Simulation summary

| compound | symmetry | case | method | remark | result |
|---|---|---|---|---|---|
| InAlPSb | Pmm2 | - | r²SCAN | - | lattice constant a 4.251 Å; lattice constant b 4.252 Å; lattice constant c 18.06 Å |
| ZnGa4Al5 (110) | P2/m | 6.1 Å film | GGA-PBEsol | - | work function 4.39 eV |
| Pt2NiCuAl6 | P3m1 | neutral missing aluminum atom (next to 3 Ni and 3 Pt), 30-atom cell | r²SCAN | - | density of states within about 0.4 eV of the Fermi level 0.245 states/eV per atom |
| CoPdCuSn (11-20) | P3m1 | 5.8 Å film | PBEsol+DMFT | - | largest lasting moment of a d shell in the paramagnet 1.525 μB; largest instantaneous moment of a d shell 1.809 μB; mass enhancement of the quasiparticles 4.616 |
| Sr2Ni2SnGe3 | Cm | - | HSEsol | - | density of states within about 0.4 eV of the Fermi level 0.373 states/eV per atom |
| Sr4Fe3IrSi4 | P-4m2 | neutral missing silicon atom (next to 4 Fe), 24-atom cell, from the pure elements | SOGGA | doubtful: it includes the strain energy of another functional's geometry | formation energy 3.66 eV |
| Pt4CoCuAl6 | I4/mmm | - | r²SCAN | - | formation energy -0.79 eV per atom |
| FrCuF3 (100) | I4/mcm | 6.6 Å film | r²SCAN | doubtful | work function 5.60 eV |
| MgCd2SSe2 (010) | Cmc2_1 | 7.3 Å film | HSE | - | surface energy 0.36 J/m² |
| Rb2P2MnS6 (010) | P2_1/c | 12.2 Å film | DFT-LDA | - | largest spin moment on one atom 4.675 μB |
| Cd3Zn2S5 (100) | C2 | 13.4 Å film | DFT-LDA | doubtful: it includes the strain energy of another functional's geometry | surface energy 1.06 J/m² |
| KTi3O6 | P2_1/m | - | r2SCAN-L | - | density of states within about 0.4 eV of the Fermi level 0.421 states/eV per atom; spin polarisation near the Fermi level 47.34 %; largest spin moment on one atom 0.443 μB |